1. tetragonal MgZnAl (space group I4mm, No. 107): hybrid DFT (HSE06) theoretical band gap 0.0 eV
2. tetragonal Zr2PdP3 (space group P-4m2, No. 115): DFT (r2SCAN) volume 17 Å³/atom
3. tetragonal ScTiInAl (space group I4/mmm, No. 139): DFT (PBEsol) bulk modulus 91 GPa
4. Fr2MoCuI6 (space group Fm-3m), at 1.5 GPa: PBE0 (remark: not the ground state) volume 36 Å³/atom
5. SrPdZnGa2 (space group I-4m2): rVV10 volume 21 Å³/atom
6. trigonal GaAl2As2Sb (space group P3m1, No. 156): hybrid DFT (HSE06) theoretical band gap 0.7 eV
7. Sr2MgZn (space group Cmmm): DFT (PBEsol) volume 31 Å³/atom
8. tetragonal Zr2GeSiO8 (space group I-4, No. 82): r2SCAN+rVV10 theoretical band gap 4.7 eV